Calculated properties

compound  space group  case  functional  remark  quadrupole coupling eQVzz/h of ⁶⁹Ga [MHz]  net spin on the atom (in its Voronoi cell) [electrons]
wurtzite GaN  P63mc  Mn on Ga's site next to Zn on Ga's site, charge -1, spin 2, about Cs symmetry, nucleus: Ga with 4 N at 1.93 to 1.95 Å, 3.21 Å from the atom with the most spin, mean of 2 alike  r2SCAN on HSE06 geometries  -  -4.31  0.010
beta-gallium oxide  C2/m, monoclinic  (Ca_{Ga}–Gaᵢ) defect complex, charge +1, spin 1/2, on the Ga site with 6 O at a mean 2.00 Å, about C1 symmetry, nucleus: Ga with 4 O at 1.82 to 2.12 Å and 1 Ga at 2.47 Å, part of the defect and with the most spin  r2SCAN on HSE06 geometries  this charge is never the stable one  -17.7  0.265